DFT results

MACE-MPA-0+D3(BJ) (machine-learned potential) run on NbHf2YO8 in I-4m2 finished: heat of formation = -3.2 eV atom⁻¹
GGA-PBEsol run on Mg3NiO4 in Cmmm finished: heat of formation = -2.2 eV atom⁻¹
LAK run on NbZr2S3Te3 in P3m1 (remark: doubtful: it includes the strain energy of another functional's geometry) finished: heat of formation = -1.1 eV atom⁻¹
r²SCAN run on Al7Co2Cu2 in C2/m finished: heat of formation = -0.3 eV atom⁻¹
r²SCAN run on Cu2Ag6In in Immm finished: heat of formation = 0.1 eV atom⁻¹
BLYP run on Cu2VZrGe4 in P4mm finished: heat of formation = -0.1 eV atom⁻¹
PET-OMat-S (machine-learned potential) run on SnRh in C2/m finished: heat of formation = -0.4 eV atom⁻¹
r²SCAN run on Pb8S3Se4Te in P4/mmm finished: heat of formation = -0.6 eV atom⁻¹
r2SCAN+rVV10 run on Ge8H24N6NiO4 in P-1 finished: heat of formation = -0.1 eV atom⁻¹
HSE run on Y5LaSb6 in C2/m (remark: doubtful: it includes the strain energy of another functional's geometry) finished: heat of formation = -1.4 eV atom⁻¹
GGA-PBEsol run on NaCd2GaO4 in I-42m finished: heat of formation = -1.5 eV atom⁻¹
r²SCAN run on As2S2Se in Immm finished: heat of formation = 0.0 eV atom⁻¹
HSE run on MnFePtPd in Imm2 (remark: doubtful: it relaxed to a cell whose proportions differ from the given one's by over 8%) finished: heat of formation = -0.5 eV atom⁻¹
GGA-PBEsol run on MgCaSb in I4/mmm finished: heat of formation = -0.8 eV atom⁻¹
HSE run on K2Sb2TeSe3 in P1 finished: heat of formation = -0.7 eV atom⁻¹
GGA-PBEsol run on Cu2CdSnSeTe3 in Ama2 finished: heat of formation = -0.2 eV atom⁻¹
r²SCAN run on BaPd2Sb2 in I4/mmm finished: heat of formation = -0.9 eV atom⁻¹
MS0 run on Ni6TiSi in P4/mmm (remark: doubtful: it includes the strain energy of another functional's geometry) finished: heat of formation = -0.4 eV atom⁻¹
SevenNet-0 (machine-learned potential) run on Au2In3Sb2 in Fmm2 (remark: doubtful: it relaxed to a cell whose proportions differ from the given one's by over 8%) finished: heat of formation = 0.0 eV atom⁻¹
rev-vdW-DF2 run on Mo5SSe4Te5 in P3m1 finished: heat of formation = -0.3 eV atom⁻¹
GGA-PBEsol run on Au3SiTe4 in I-42m (remark: doubtful) finished: heat of formation = 0.0 eV atom⁻¹
SCAN run on Al5CuAgPt in P3m1 (remark: doubtful: it includes the strain energy of another functional's geometry) finished: heat of formation = -0.5 eV atom⁻¹
SevenNet-l3i5 (machine-learned potential) run on Sn6Ge5Si in P3m1 finished: heat of formation = 0.1 eV atom⁻¹
GGA-PBEsol run on In3Ga2As5 in C2 finished: heat of formation = -0.2 eV atom⁻¹
GGA-PBEsol run on Sn2CaTe3 in P-3m1 finished: heat of formation = -0.7 eV atom⁻¹
r²SCAN run on Pt3Sc2Ca in P4/mmm finished: heat of formation = -1.2 eV atom⁻¹
r2SCAN+rVV10 run on Co2TiHfB6 in C2/m (remark: doubtful: it includes the strain energy of another functional's geometry) finished: heat of formation = -0.7 eV atom⁻¹
PET-MAD-S 1.6 (machine-learned potential) run on NbPbF6 in Fm-3m finished: heat of formation = -2.9 eV atom⁻¹
RPA@r2SCAN run on Li8Si in I4/mmm finished: heat of formation = -0.1 eV atom⁻¹
GGA-PBEsol run on Ta2MoSe4 in C2/m finished: heat of formation = -0.6 eV atom⁻¹
r2SCAN+SOC run on MgLa2Cu3Al4 in P-4m2 finished: heat of formation = -0.4 eV atom⁻¹
SCAN run on Mn3B in Pnma (remark: doubtful: it includes the strain energy of another functional's geometry) finished: heat of formation = -0.1 eV atom⁻¹